B–hfac bond cleavage on Rh(111) (BOC(CF₃)(CHC(CF₃)(O))* → hfac* + B*), hfac: hexafluoroacetylacetonate | harmonic transition-state theory on optB88-vdW//rev-vdW-DF2 (remark: the same calculation in rev-vdW-DF2 missed its lab check on barriers) | log10 of the forward rate constant in s⁻¹ at 200 °C -3.4 | log10 of the forward rate constant in s⁻¹ at 300 °C -0.6 | log10 of the forward rate constant in s⁻¹ at 400 °C 1.4 | 300 °C reverse rate constant per site at unit coverages, log10(k/s⁻¹) 7.3